Computed values

gas-phase reaction TiF4(PMe3) → TiF4 + PMe3 by CCSD(T)//PBE0-D3(BJ) (remark: not checked against measurements) -> BDE_298 65.6 kJ mol⁻¹